DFT results

[r²SCAN] (110)-oriented B3 ZnO surface, 8.0 Å film: surface energy = 1.16 J/m2